Computed values

We ran r²SCAN on MoGa5 [R-3c] and found that its interband part of Im ε(ω) at a photon energy of 3 eV is 30 and its interband part of Im ε(ω) at a photon energy of 5 eV is 14.
We ran r²SCAN on CuGe2SiP4 [#121] and found that its interband part of Im ε(ω) at a photon energy of 0.5 eV is 18, its interband part of Im ε(ω) at a photon energy of 0.75 eV is 17, its interband part of Im ε(ω) at a photon energy of 1 eV is 7.1, its interband part of Im ε(ω) at a photon energy of 1.25 eV is 2.5, its interband part of Im ε(ω) at a photon energy of 1.5 eV is 3.3 and its interband part of Im ε(ω) at a photon energy of 2 eV is 5.8.
We ran r²SCAN on Fe6RhSi [P4/mmm] and found that its interband part of Im ε(ω) at a photon energy of 0.5 eV is 56, its interband part of Im ε(ω) at a photon energy of 0.75 eV is 47, its interband part of Im ε(ω) at a photon energy of 1 eV is 40, its interband part of Im ε(ω) at a photon energy of 1.25 eV is 36, its interband part of Im ε(ω) at a photon energy of 1.5 eV is 32 and its interband part of Im ε(ω) at a photon energy of 2 eV is 22.
When ScHf6Zr [#38] is calculated with r²SCAN, the interband part of Im ε(ω) at a photon energy of 3 eV is 19 and the interband part of Im ε(ω) at a photon energy of 5 eV is 6.4.
When Ba3Mg2In4 [#12] is calculated with r²SCAN, the interband part of Im ε(ω) at a photon energy of 0.5 eV is 37, the interband part of Im ε(ω) at a photon energy of 0.75 eV is 33, the interband part of Im ε(ω) at a photon energy of 1 eV is 23, the interband part of Im ε(ω) at a photon energy of 1.25 eV is 21, the interband part of Im ε(ω) at a photon energy of 1.5 eV is 19 and the interband part of Im ε(ω) at a photon energy of 2 eV is 14.
We ran r²SCAN on Zr4C2SbTe [#187] and found that its interband part of Im ε(ω) at a photon energy of 3 eV is 11 and its interband part of Im ε(ω) at a photon energy of 5 eV is 11.
When AgSn2Bi [#166] is calculated with r2SCAN+rVV10, the interband part of Im ε(ω) at a photon energy of 3 eV is 7.4 and the interband part of Im ε(ω) at a photon energy of 5 eV is 3.1.
We ran r²SCAN on BaAu4Zn2 [#139] and found that its interband part of Im ε(ω) at a photon energy of 0.5 eV is 56, its interband part of Im ε(ω) at a photon energy of 0.75 eV is 33, its interband part of Im ε(ω) at a photon energy of 1 eV is 29, its interband part of Im ε(ω) at a photon energy of 1.25 eV is 30, its interband part of Im ε(ω) at a photon energy of 1.5 eV is 24 and its interband part of Im ε(ω) at a photon energy of 2 eV is 25.
We ran r²SCAN on Ba2Au6ZnSn [#12] and found that its interband part of Im ε(ω) at a photon energy of 3 eV is 6.1 and its interband part of Im ε(ω) at a photon energy of 5 eV is 4.5.
We ran r²SCAN on CaSc4Zn5 [#123] and found that its interband part of Im ε(ω) at a photon energy of 3 eV is 11 and its interband part of Im ε(ω) at a photon energy of 5 eV is 6.2.
We ran r²SCAN on Sc5GeO5 [#12] and found that its interband part of Im ε(ω) at a photon energy of 3 eV is 5.8 and its interband part of Im ε(ω) at a photon energy of 5 eV is 3.8.
We ran r²SCAN on YSc4Cu5 [#123] and found that its interband part of Im ε(ω) at a photon energy of 3 eV is 7.4 and its interband part of Im ε(ω) at a photon energy of 5 eV is 8.0.
We ran r²SCAN on La2Pd4SnP3 [#115] and found that its interband part of Im ε(ω) at a photon energy of 0.5 eV is 68, its interband part of Im ε(ω) at a photon energy of 0.75 eV is 34, its interband part of Im ε(ω) at a photon energy of 1 eV is 24, its interband part of Im ε(ω) at a photon energy of 1.25 eV is 17, its interband part of Im ε(ω) at a photon energy of 1.5 eV is 15 and its interband part of Im ε(ω) at a photon energy of 2 eV is 15.
When Sc13Ni6In [#166] is calculated with r²SCAN, the interband part of Im ε(ω) at a photon energy of 3 eV is 13 and the interband part of Im ε(ω) at a photon energy of 5 eV is 5.6.
We ran r²SCAN on Ba2MgPt4Sb3 [#115] and found that its interband part of Im ε(ω) at a photon energy of 3 eV is 9.3 and its interband part of Im ε(ω) at a photon energy of 5 eV is 6.3.
We ran r²SCAN on Zr2IrAl3 [#166] and found that its interband part of Im ε(ω) at a photon energy of 3 eV is 9.7 and its interband part of Im ε(ω) at a photon energy of 5 eV is 10.
When Rh8Ir [#139] is calculated with r²SCAN, the interband part of Im ε(ω) at a photon energy of 0.5 eV is 122, the interband part of Im ε(ω) at a photon energy of 0.75 eV is 71, the interband part of Im ε(ω) at a photon energy of 1 eV is 59, the interband part of Im ε(ω) at a photon energy of 1.25 eV is 53, the interband part of Im ε(ω) at a photon energy of 1.5 eV is 49 and the interband part of Im ε(ω) at a photon energy of 2 eV is 32.
We ran r²SCAN on Sc3Cu4Ge2Si2 [#71] and found that its interband part of Im ε(ω) at a photon energy of 3 eV is 18 and its interband part of Im ε(ω) at a photon energy of 5 eV is 9.8.
We ran r²SCAN on La8MgZn2 [#12] and found that its interband part of Im ε(ω) at a photon energy of 3 eV is 8.5 and its interband part of Im ε(ω) at a photon energy of 5 eV is 4.0.
When CsCdH [#63] is calculated with r2SCAN+rVV10, the interband part of Im ε(ω) at a photon energy of 0.5 eV is 1.3, the interband part of Im ε(ω) at a photon energy of 0.75 eV is 0.41, the interband part of Im ε(ω) at a photon energy of 1 eV is 0.29, the interband part of Im ε(ω) at a photon energy of 1.25 eV is 1.2, the interband part of Im ε(ω) at a photon energy of 1.5 eV is 2.1 and the interband part of Im ε(ω) at a photon energy of 2 eV is 3.6.
When Nb2Ni2Rh [#127] is calculated with r²SCAN, the interband part of Im ε(ω) at a photon energy of 3 eV is 34 and the interband part of Im ε(ω) at a photon energy of 5 eV is 12.
We ran r²SCAN on Ag2ScSn3Se6 [#12] and found that its interband part of Im ε(ω) at a photon energy of 0.5 eV is 22, its interband part of Im ε(ω) at a photon energy of 0.75 eV is 7.4, its interband part of Im ε(ω) at a photon energy of 1 eV is 3.7, its interband part of Im ε(ω) at a photon energy of 1.25 eV is 2.7, its interband part of Im ε(ω) at a photon energy of 1.5 eV is 4.0 and its interband part of Im ε(ω) at a photon energy of 2 eV is 10.
We ran r²SCAN on Fe2TaIn [#225] and found that its interband part of Im ε(ω) at a photon energy of 0.5 eV is 54, its interband part of Im ε(ω) at a photon energy of 0.75 eV is 40, its interband part of Im ε(ω) at a photon energy of 1 eV is 30, its interband part of Im ε(ω) at a photon energy of 1.25 eV is 27, its interband part of Im ε(ω) at a photon energy of 1.5 eV is 27 and its interband part of Im ε(ω) at a photon energy of 2 eV is 17.
When Zr2Ga2Al [#127] is calculated with r²SCAN, the interband part of Im ε(ω) at a photon energy of 0.5 eV is 32, the interband part of Im ε(ω) at a photon energy of 0.75 eV is 27, the interband part of Im ε(ω) at a photon energy of 1 eV is 31, the interband part of Im ε(ω) at a photon energy of 1.25 eV is 27, the interband part of Im ε(ω) at a photon energy of 1.5 eV is 24 and the interband part of Im ε(ω) at a photon energy of 2 eV is 21.